Simulation summary

NiIrSrSb₂, film, in (100) orientation,, ≈11-Å-thick layer with the outermost Ir substituted by Ru, indices in the ordered crystal's lattice basis | r2SCAN | electronic DOS in a window of about ±0.2 eV centered on the Fermi energy: 0.674 states/eV per atom